CaMgPb2P4 (calcium magnesium lead phosphide) (I-4, tetragonal)
functional: PET-MAD-S 1.6+D3(BJ) (machine-learned potential)
bulk modulus: 51 GPa

K2CdGe (Cmcm), on the lattice of K2CdSn
functional: DFT (PBEsol)
Voigt–Reuss–Hill shear modulus: 6.27 GPa
Young's modulus (Voigt–Reuss–Hill average): 15.16 GPa
ν_H: 0.209
polycrystalline longitudinal sound velocity: 2.385 km s⁻¹
transverse elastic wave velocity in the polycrystal: 1.447 km s⁻¹
θ_D^el: 143.5 K

Zr5Se4 (I4/m)
functional: MACE-MPA-0 (machine-learned potential)
bulk modulus: 85 GPa

K4PtP2 (potassium platinum phosphide) (R-3m, rhombohedral)
functional: DFT (r2SCAN)
ΔH_f: -0.49 eV/atom

Cd4MgHgSe4Te2 (Pmm2), at 3 GPa
functional: optB88-vdW
cell volume per atom: 30.0 Å^3/atom

NaTaO3 (sodium tantalum oxide) (Pm-3m, cubic), at the lattice parameters of NaUO3
functional: WC
calculated electronic band gap: 1.75 eV
experimental value: unstrained NaTaO3 (orthorhombic, Pnma): band gap = 4.1 eV (direct)

ZrW2NbC4 (zirconium tungsten niobium carbide) (C2/m, monoclinic)
functional: DFT (r2SCAN)
remark: doubtful: the cells may differ in a second way, such as a distortion that only some of them made, so their differences needn't come from the stated change
ΔH_f: -0.40 eV/atom

InAu2SnBi intermetallic (C2/m, monoclinic)
functional: hybrid DFT (HSE06)
ΔH_f: -0.09 eV/atom